Computed values

Compound	Functional	Remark	Result
junction between β-In₀.₅Al₀.₅GaO₃ and β-Ga₂O₃ grown on β-Al₁.₂₅In₀.₅Ga₀.₂₅O₃(001)	a dielectric-dependent hybrid + SOC	this method failed a lab check: barrier for holes	valence band lineup (β-In0.5Al0.5GaO3 measured from β-Ga2O3) 0.162 eV
Fm-3m YSe(100) on P3₁21 Te(10-10)	r2SCAN+rVV10	this method failed a lab check: work of separation	W_sep 1.41 J/m^2
P-6m2 WN(10-10) on F-43m CdS(110)	r2SCAN+rVV10	-	shortest film–substrate distance 2.41 Å; interface dipole 0.26 eV
GaN covered by a-Ti₀.₇B₀.₃O₁.₅₉N₀.₁₈	dielectric-dependent PBE0	a learned potential made the glass	computed E_g of the dielectric 4.642 eV
P6₃mc BeO(10-10) covered by R-3m CuCrO₂(11-20)	r2SCAN+rVV10 with HSE06 band edges	-	valence band lineup (CuCrO₂ measured from BeO) 2.97 eV; conduction band lineup (CuCrO₂ measured from BeO) -3.36 eV
Pmn2₁ WTe₂(001) on Pm-3m TiRu(110)	r2SCAN+rVV10	-	W_sep 1.68 J/m^2; shortest film–substrate distance 2.53 Å; contact potential -0.16 eV
4H-SiC covered by a-Ta₀.₈Ga₀.₂O₂.₃	r2SCAN with hybrid band edges	a learned potential made the glass; this method failed a lab check: barrier for electrons	conduction band lineup (Ta₀.₈Ga₀.₂O₂.₃ measured from 4H-SiC) 0.434 eV
AlP(001) with an IrSi overlayer	r2SCAN with HSE06 band edges	this method failed a lab check: a barrier's change between two contacts on one III–V crystal; this method failed a lab check: a barrier's change between two nitrides or other such compounds on Si or Ge	n-type Schottky barrier height 0.79 eV; p-type Schottky barrier height 1.46 eV
Fddd RuGa₂(010) covered by Pnma ThS₂(001)	r2SCAN+rVV10 with HSE06 band edges	-	valence band lineup (ThS₂ measured from RuGa₂) -1.84 eV; conduction band lineup (ThS₂ measured from RuGa₂) -0.78 eV
TiCu2Al on β-Ga2O3(100)	r2SCAN with HSE06 band edges	this method failed its lab check	n-type Schottky barrier height 0.08 eV; p-type Schottky barrier height 4.10 eV
CaZrO₃(001) covered by Co(0001)	r2SCAN+rVV10 with HSE06 band edges	-	n-type Schottky barrier height 1.75 eV
bilayer with MoS₂ on top of W₀.₇₅Mo₀.₂₅S₂	r2SCAN+rVV10 with HSE06 band edges	-	conduction band lineup (MoS2 measured from W0.75Mo0.25S2) -0.258 eV